First-principles data

gas-phase reaction Mo(NEtMe)5 → MoH(NEtMe)4 + MeN=CHMe by transition-state theory on ωB97M(2)//PBE0-D3(BJ) (remark: not checked against measurements) => log10(k∞/s⁻¹) at 200 °C -0.2, log10(k∞/s⁻¹) at 300 °C 2.1, log10(k∞/s⁻¹) at 400 °C 3.7
ordered Hf0.5Zr0.5O2 (P21), point defect Sb_Zr, ordered compound, μ_i set to the pure elements by r2SCAN with HSE06 band edges (remark: not checked against measurements) => defect formation energy E^f for a mid-gap Fermi level 7.46 eV, thermodynamically stable charge state at E_F = E_VBM + E_g/2 1 e
dissociative electron ionisation of an isolated CHClI molecule giving neutral CClI, H⁺ and 2 outgoing electrons by r2SCAN-D4//ωB97X-D3(BJ) (remark: not checked against measurements) => thermochemical threshold at 0 K 17.45 eV
gas-phase reaction e + SnOI2 → SnI2⁺ + O + 2e with rearrangement of the fragment ion by B2GP-PLYP-D3(BJ)//ωB97X-D3(BJ) (remark: not checked against measurements) => thermochemical threshold at 0 K 11.21 eV
Cu-doped stepped Rh(211) (one dopant atom on the Rh site 0.7 Å below the surface) by rev-vdW-DF2 (remark: this method missed its lab check on pure metals) => energy to replace one rhodium atom with copper using the elemental solids as reservoirs -0.08 eV, E_seg (vs. equivalent site 4.5 Å deep, negative when this site is preferred) -0.50 eV
amorphous indium zinc oxide with an atomic In:Zn ratio of 1:3, O atom (neighbours Zn at 2.00 Å (which has 5 O), In at 2.03 Å (5 O), In at 2.05 Å (4 O); 2.31 Å from the defect) at an O vacancy (charge +2; the missing O was bonded to 2 In and 2 Zn; nearest metals In at 2.1 Å, Zn at 2.6 Å, Zn at 2.6 Å, In at 2.7 Å and Zn at 3.2 Å) by HSE06 on r2SCAN geometries (remark: such values missed their lab check; a learned potential made the glass; includes a lasting rearrangement of the glass) => ¹⁷O quadrupole coupling C_Q (eQV_zz/h) 2.78 MHz, electric-field-gradient (EFG) asymmetry η 0.70
gas-phase dissociative electron attachment e⁻ + CF3C≡CH → CF2CCH + F⁻, parent molecule: 3,3,3-trifluoropropyne by PBE0-D3(BJ)//ωB97X-D3(BJ) (remark: not checked against measurements) => thermochemical threshold at 0 K 1.49 eV
CH3CHNCH3* on Al/Ni-terminated NiAl(110) by rev-vdW-DF2 => shortest interfacial N–Al bond, adsorbate N to surface Al 2.07 angstrom, intra-adsorbate C–C bond length 1.49 angstrom, longest intra-adsorbate C-N bond length 1.46 angstrom
O adatom on Mo(110) precovered with 1.7 (CH3)3CN per nm², surface cell area 1.75 nm² by rev-vdW-DF2 (remark: this method missed its lab check on clean surfaces) => formation energy w.r.t. H2O(g) + H2(g) -1.90 eV
reaction W((CH3)3CN)2(N(CH3)2)2(g) + 2 SiH4(g) → WSi2(s) + 2 CH3C(CH2)CH3(g) + 2 CH3NCH2(g) + 3 H2(g) + 2 NH3(g) by rev-vdW-DF2 (remark: this method missed its lab check, putting depositions too far uphill) => ΔE_elec of reaction 1.34 eV, Gibbs free energy of reaction at 200 °C and 1 bar partial pressure of each gas -2.99 eV, Gibbs free energy of reaction at 300 °C and 1 bar partial pressure of each gas -3.83 eV, Gibbs free energy of reaction at 400 °C and 1 bar partial pressure of each gas -4.68 eV
a-InGaZnO4 slab with 6.9 surface OH per nm², reaction C3H9OSi* + H* → C3H10OSi at a full inhibitor layer of (dimethylamino)trimethylsilane (bound by SiMe3(NMe2) + H* → SiC3H9* + C2H7N; 3.4 per nm²), 1.16 nm² supercell by transition-state theory on ωB97M-V//r2SCAN+rVV10 (remark: r2SCAN+rVV10 missed its lab check on layers' densities and losses; one patch of a glass that a learned potential made; the slab has a lower form) => Arrhenius activation energy for desorption of the gaseous product at 250 °C 1.48 eV, log10[k_des(product) (s⁻¹)] at 250 °C 3.7
gas-phase dissociation W(iPr)F5 → W(iPr)F4 + F by r2SCAN-D4//ωB97X-D3(BJ) (remark: not checked against measurements) => bond dissociation energy at 0 K 4.65 eV
an α-In2Se3-type monolayer of In2S3, at -2% biaxial strain, relaxed from a polar start, fourfold metal below and sixfold above by HSE06 on r2SCAN+rVV10 geometries (remark: not checked against measurements; another form is lower than the polar one) => theoretical VBM–CBM gap 2.12 eV
an SnS-type monolayer of GeSe, at -2% strain along the zigzag axis with the other axis held, relaxed from a polar start by DFT-r2SCAN (remark: not checked against measurements) => length of the armchair lattice vector 4.753 angstrom, lattice constant along the zigzag direction 3.678 angstrom, distance between the top and bottom atomic planes 2.62 angstrom, ferroelectric displacement of the metal atoms in the armchair direction 0.636 angstrom, σ_2D along the armchair direction (tensile > 0) -0.39 N/m, stress along the zig-zag direction (2D, positive for tension) -1.00 N/m
α-Al2O3 (R-3c), point defect Sc_Al by DFT-HSE06 (remark: this charge state isn't settled) => d_min(Sc–O), q = 0 1.97 angstrom, off-center distance of the Sc dopant, charge state 0 0.10 angstrom, d_min(Sc–O), q = -1 2.03 angstrom, off-center distance of the Sc dopant, charge state -1 0.13 angstrom
isolated potassium atom on a free-standing hexagonal BN monolayer with a quadruple vacancy, formed by removing one N atom and the three atoms bonded to it, at the highest point of the minimum-energy path through the sheet by r2SCAN+rVV10 => E_def(sheet) 0.27 eV
bare Ru(0001), C atom (bonded to H, 2 C and Pt; one of 2 alike) of intact adsorbed Pt(MeCp)Me3, coverage 0.99 per nm² by RPBE ΔSCF on r2SCAN+rVV10 geometries (remark: not checked against measurements; partly dissociated, with a bond stretched by over 18%; at best metastable, as a reacted form is lower) => core-level C 1s binding-energy shift (relative to C bonded to H, 2 C and Pt in gaseous Pt(MeCp)Me3, 1.41, 1.43 and 2.33 Å from its heavy neighbours, after adding the adsorbate-free surface's work function) -1.03 eV
amorphous indium gallium oxide with an atomic In:Ga ratio of 3:1, In atom (bonded to 5 O and 1 H; to 6 O without the defect; 1.99 Å from the defect) at an O vacancy holding one H (charge +1; as H on metal; the missing O was bonded to 2 In and 2 Ga; nearest metals Ga at 2.0 Å, In at 2.1 Å, Ga at 2.3 Å, In at 2.7 Å and Ga at 3.3 Å) by LAK on r2SCAN geometries (remark: such values missed their lab check, which had only other elements; a learned potential made the glass) => C_Q(¹¹⁵In) -168 MHz
silicon nitride wet-etch step in which aqueous H3O⁺ breaks the Si-N bond of the model cluster Si(NH2)2(OH)-NHSiH3 by acid hydrolysis, no further explicit waters, etchant at 1 mol/L, associative path by PBE0-D3(BJ)/SMD//B3LYP-D4 (remark: this method missed its lab check; with so few waters the separated reactants lie too high, so the etchant seems too reactive) => Gibbs free energy of the reactant complex relative to the separated reactants at 25 °C -94.7 kJ/mol, activation free energy ΔG‡ from the isolated reactants to TS1 at 25 °C (H transfer with formation of the Si-O bond) -26.8 kJ/mol, ΔG(INT1, adduct) at 25 °C relative to separated reactants -141.5 kJ/mol, TS2 free energy referenced to the free reactants (H-transfer step, T = 25 °C) -27.6 kJ/mol, Gibbs free energy of the second intermediate (adduct) relative to the separated reactants at 25 °C -117.7 kJ/mol, G(TS3, Si-N breaking) − ΣG(isolated reactants) at 25 °C -96.7 kJ/mol
Mo3Si-on-Mo3Si(110) thermal ALD (Si-terminated starting surface, MoO2Br2 pulse then SiH3N(CH3)2 pulse), doses: 10 Pa for 2 s then 100 Pa for 10 s, with 5 s purges by a mean-field microkinetic model on rev-vdW-DF2 (worse than guessing on published processes) (remark: this model missed its lab check; some by-products' volatility is assumed; saturation is unsure, as dense layers rebuild the surface; no growth of Mo3Si, with solid SiO2 favoured; that may be false, as this functional puts deposition too far uphill; not yet steady) => net Mo GPC at 100 °C 0.016 atoms/nm², net Si GPC at 100 °C 0.032 atoms/nm²
the transition state of the gas-phase protolysis Pt(CH3)2(cod) + HCl → Pt(CH3)(cod)Cl + CH4, singlet path; cod: 1,5-cyclooctadiene by ωB97X-D3(BJ) => magnitude of ν_imag 1079 cm^-1, sum of Hirshfeld charges on the atoms of the first reactant 0.36 e
Br in place of one Co atom in the top plane of the ferromagnetic Co(0001) surface, Br moves off-site on relaxation by RPBE on rescaled rev-vdW-DF2 geometries (remark: the same calculation in rev-vdW-DF2 missed its lab check on pure metals) => substitutional defect formation energy E_f (Br source: gaseous HBr − ½ H2, Co sink: ferromagnetic solid Co) -0.22 eV, E_seg (vs. equivalent site 4.0 Å deep, negative when this site is preferred) -3.88 eV
process H2O + SiH(GeH3)3 → Si(OH)(GeH3)3 + H2 in the aqueous phase, 1 molar in pure water, molecules treated as undissociated, explicit solvent omitted by ωB97M-V/SMD//B3LYP-D4 (remark: checked against only a few measurements) => ΔG_rxn at 25 °C -39.4 kJ/mol, electronic energy difference ΔE_el (products minus reactants) -25.1 kJ/mol
substitutional defect (OH)_Se in an unsupported 2H-MoSe2 monolayer by r2SCAN+rVV10 (remark: depends on the cell's size; such values missed their lab check) => charge-state transition level (0/-1) referenced to the VBM 1.74 eV, charge-state transition level (0/-1) under the CBM -0.17 eV, charge-state transition energy E(0/-1) on the absolute vacuum scale -3.84 eV
gaseous HfHCl2, name: dichlorohydridohafnium by B2GP-PLYP-D3(BJ)//ωB97X-D3(BJ) (remark: not checked against measurements) => ionization energy without geometry relaxation 7.97 eV, adiabatic IE 7.56 eV, E(neutral) − E(anion) with both at the neutral equilibrium geometry 1.02 eV, EA_adiab 1.06 eV, vertical electron detachment energy of the anion 1.15 eV
3C-SiC (F-43m), point defect Ru_Si, μ_i = μ_i(pure element) for every species by r2SCAN with HSE06 band edges (remark: not checked against measurements) => defect formation energy E^f for a mid-gap Fermi level 3.99 eV, thermodynamically stable charge state at E_F = E_VBM + E_g/2 0.00 e
non-crystalline Si2N2O, one H2 molecule by rev-vdW-DF2 on r2SCAN+rVV10 geometries (remark: not checked against measurements; a learned potential made the glass) => median lowest-site insertion energy E_ins (5 cells, free-gas reference, negative = bound) -0.05 eV
SiHN(CH3)2* → N(CH3)2* + SiH* step on the Ni-terminated (100) facet of δ-Ni2Si, indexed with b < a < c by optB88-vdW//rev-vdW-DF2 (remark: not checked against measurements) => reaction energy at infinite separation of the adsorbed species 0.32 eV
MoF5* on Si-terminated tetragonal MoSi2(112) precovered with 16.9 Si*/nm², surface cell area 1.24 nm² by r2SCAN+rVV10//rev-vdW-DF2 (remark: the same calculation in rev-vdW-DF2 missed its lab check on clean surfaces; the surface itself rearranges; the layer rearranges into a lower form than its reference; an adsorbed state may be short-lived; a ligand has nearly left the adsorbed molecule; the layer has a lower arrangement that the search missed) => E_ad (negative = bound) -2.06 eV, weakening of adsorption relative to the clean surface (positive if weaker) 1.35 eV
wurtzite GaN (P63mc), point defect Mg_Ga, charge 0, spin 1/2, about C1 symmetry, nucleus: Ga with 4 N at 1.91 to 1.96 Å, 3.8 Å from the atom with the most spin, mean of 2 alike by PBEsol on HSE06 geometries (remark: may not be the lowest state of this charge; the cell is far too small for this state; not a gapped ground state in this method; the isotropic part lacks core polarization) => ⁶⁹Ga isotropic hyperfine coupling -12.8 MHz, Ga-69 dipolar hyperfine constant A_dip (A∥ = A_iso + 2A_dip) 0.84 MHz
(10-10) face of AlN whose topmost Al atoms each carry one NH2 and whose topmost N atoms each carry one H, band of the wag of NH2 bonded to Al (mixed with the torsion of NH2 bonded to Al; 5 modes per cell) at the reacting site before the step N-H* + HfCl4 → N-HfCl3* + HCl, cell area 0.9 nm² by DFT-PBEsol (remark: not checked against measurements; less sure, as it couples to atoms that were held) => I_IR per cell (E ⊥ surface) 0.9 km/mol
Ru(hcp)/Mo(bcc) interface in the (0001)/(110) orientation, mean of 3 small samples, listed from the bottom up, matched at 15:14 surface cells, strained by up to 1.4%, each crystal's close-packed rows turned from the last one's by 11°, with about 50% of the atoms exchanged at random between the two interfacial planes by r2SCAN + Landauer transport (remark: this method missed its lab check on sharp joins of pure metals; the mixing is imposed, and needn't be stable) => resistance–area product (RA) 0.893 fΩ m²